DFT results

Crystal; Functional; Remark; Result
exchange reaction MoCl5(g) + AlI3(g) → MoCl4I(g) + AlClI2(g); CCSD(T)//ωB97X-D3(BJ); not checked against measurements; reaction enthalpy at 298 K -27.5 kJ/mol
exchange reaction AlH(CH3)2(g) + SiCl4(g) → AlH(CH3)Cl(g) + SiCl3CH3(g); ωB97M-V//ωB97X-D3(BJ); not checked against measurements; "reaction enthalpy at 298 K -99.5 kJ/mol; Gibbs energy of reaction at 100 °C and 1 bar -102.9 kJ/mol; Gibbs energy of reaction at 200 °C and 1 bar -104.1 kJ/mol; Gibbs energy of reaction at 300 °C and 1 bar -105.4 kJ/mol; Gibbs energy of reaction at 400 °C and 1 bar -106.7 kJ/mol"
addition MoO2F2(g) + Si2H6(g) → Mo(SiH3O)2F2(g); ωB97M-V//ωB97X-D3(BJ); not checked against measurements; "reaction enthalpy at 298 K -154.7 kJ/mol; Gibbs energy of reaction at 100 °C and 1 bar -108.1 kJ/mol; Gibbs energy of reaction at 200 °C and 1 bar -93.6 kJ/mol; Gibbs energy of reaction at 300 °C and 1 bar -78.8 kJ/mol; Gibbs energy of reaction at 400 °C and 1 bar -63.9 kJ/mol"
gas-phase reaction CF2O → CFO + F; CCSD(T)//PBE0-D3(BJ); -; reaction enthalpy at 298 K 502.9 kJ/mol